Calculated properties

| compound | symmetry | case | functional | remark | result |
|---|---|---|---|---|---|
| Co$_2$Hf$_3$Ni$_4$Si$_6$ | #12 | neutral Si antisite on the Co site (SiCo), 45 atoms/cell | OFR2 | - | density of states within about 0.4 eV of the Fermi level 0.492 states/eV per atom; spin polarisation near the Fermi level -11.82 %; net spin moment of the cell 5.269 μB; largest spin moment on one atom 0.711 μB |
| Ca$_2$Se$_4$Sn | #55 | Se-site Br (BrSe) (next to 4 Ca and 1 Sn), 1 out of 16 | r²SCAN | - | lattice constant a 7.426 Å; lattice constant b 12.07 Å; lattice constant c 4.134 Å; mean distance from the doped site to its 5 nearest neighbours 2.998 Å; change in volume per atom 0.747 % |
| MgRh$_4$Sb$_2$Y (11$\bar{2}$0) surface | #166 | 4.4 Å thin film | GGA-PBEsol | - | density of states within about 0.2 eV of the Fermi level 0.380 states/eV per atom |
| Y4N2S2Se | C2/m | neutral N vacancy, 27-atom cell, from the pure elements | SevenNet-l3i5 (machine-learned potential) | - | defect formation energy 3.15 eV |
| Ag$_3$Au | #139 | neutral vacant Ag site (VAg) (site 1 of 2), 32 atoms/cell | r²SCAN | - | mean outward shift of the defect site's first shell of neighbours -0.041 Å; largest shift of a host atom 0.056 Å |
| Hf$_3$NZn$_3$ | #227 | Zn-site Al (AlZn) (12-fold site), 1 out of 12 | vdW-DF-cx | doubtful: it includes the strain energy of another functional's geometry | substitution energy -0.20 eV |
| LiCaN | P42/mmc | neutral Ca vacancy, 24-atom cell | PBEsol+SOC | doubtful | net spin moment of the cell 2 μB |
| Se$_6$Sn$_2$Ta | - | neutral vacant Se site (VSe) (next to 1 Sn and 2 Ta) in a sheet, relative to the pure elements, supercell of 27 atoms | MACE-MPA-0 (machine-learned potential) | - | defect formation energy 1.34 eV |